Computed values

formula & space group & system & method & remark & result \\
\hline
BaHAt & P4/nmm, tetragonal & (100) slab, 11.8 Å thick layer & HSE06 & - & ionisation energy 5.08 eV \\
LuSbI$_6$ & C2, monoclinic & isolated sheet, 2 layers thick & optB88-vdW & - & E$_{vac}$ − E$_{CBM}$ 3.68 eV \\
W2MoGe3Si3 & I4mm & (110) surface, 9.2 Å film & PBEsol & - & D(E) averaged from about 0.2 eV below to about 0.2 eV above E$_F$ 0.531 states/eV per atom \\
Sn$_5$Ge$_5$Si$_6$ & P1, triclinic & Pb$_\text{Sn}$ (site 1 of 5), site fraction 1/10 & r2SCAN-L & - & theoretical energy gap between occupied and unoccupied states 0.000 eV \\
Ga$_8$P$_7$As & P1, triclinic & Va$_\text{Ga}^{0}$ (site 2 of 8), 32-atom simulation cell & HSE06 & doubtful: the moment doesn't fit the electron count, so bands are partly filled on this k-mesh & theoretical largest energy gap near the Fermi level 1.319 eV; theoretical energy gap between occupied and unoccupied states 0.000 eV; net spin magnetization integrated over the cell 2 μ_B; largest single-site spin moment (m$_{max}$) 0.398 μ_B \\
Y$_5$S$_6$ & C2/m, monoclinic & (010) slab, 5.8 Å thick layer & HSE06 & - & theoretical VBM–CBM gap 0.00 eV \\
Ti3Ir2CuGaAl2 & Amm2 & - & PET-MAD-S 1.6 (machine-learned potential) & - & mean atomic volume 14.9 A^3/atom \\
La$_2$Pt$_3$NiIn$_2$ & P3m1, trigonal & Ni$_\text{Pt}^{0}$ (next to 3 In, 4 La, 1 Ni and 3 Pt), vs. pure elements, 32 atoms/cell & mBEEF & doubtful: it includes the strain energy of another functional's geometry & energy of formation 1.21 eV \\
La$_2$ZnTiO$_6$ & P2$_1$/c, monoclinic & (010) slab, 5.6 Å thick layer & PBEsol & - & E$_{vac}$ − E$_{CBM}$ 2.04 eV \\
TaNbC & P3m1, trigonal & - & PBEsol & - & D(E) averaged from about 0.4 eV below to about 0.4 eV above E$_F$ 0.388 states/eV per atom \\
MgH$_2$OCl$_2$ & Pnma, orthorhombic & (001) slab, 16.9 Å thick layer & HSE12 & - & theoretical minimum direct band gap 3.736 eV \\
Sn$_3$GeC$_4$ & Cm, monoclinic & - & r2SCAN & - & ΔE$_f$ 0.72 eV per atom \\
UAsSb & P4/nmm & - & LDA & - & D(E) averaged from about 0.4 eV below to about 0.4 eV above E$_F$ 2.049 states/eV per atom; largest single-site spin moment (m$_{max}$) 1.571 μ_B \\
Nb6VPd & I4/mmm & (100) surface, 11.4 Å film & PBEsol & - & γ$_{surf}$ 2.36 J m-2 \\
BaIrGaO6 & P312 & (11-20) surface, 7.8 Å film & HSE06 & - & E$_{vac}$ − E$_{CBM}$ 5.86 eV \\
stannite Ag$_2$CdSnSe$_4$ & - & Bi$_\text{Se}$, site fraction 1/20 & r2SCAN & - & substitution energy E$_{sub}$ 1.62 eV \\